Computed values

Within PBEsol on HSE06 geometries, antimony at the lanthanum position (Sb_La) in hexagonal La₂O₃ (charge +1, spin 1/2, about C3v symmetry, nucleus: La with 7 O at 2.40 to 2.75 Å, 5.65 Å from the atom with the most spin, mean of 3 alike) (remark: this charge is never the stable one; the isotropic part lacks core polarization) is found to have a ¹³⁹La Fermi contact hyperfine coupling of 13.7 MHz and an anisotropic HF constant b of ¹³⁹La (defined by A∥ = a + 2b) of 2.43 MHz.